bare Ru(0001) surface, reaction [C6H6N]* + HfCp2Me2 → Me* + [C6H6N]Hf(C5H5)2Me* (HfCp2Me2 = bis(cyclopentadienyl)dimethylhafnium) at a full inhibitor layer of aniline (bound by aniline → C6H6N* + ½ H2; 1.9 per nm²), less one molecule per cell,, 1.57 nm² cell, gas at 10 Pa / transition-state theory on rev-vdW-DF2//r2SCAN+rVV10 (remark: not checked against measurements; from a constrained structure, not a true saddle; with estimated vibrations) / lg(k/s⁻¹) for the reaction starting from the adsorbed state, 250 °C: 5.7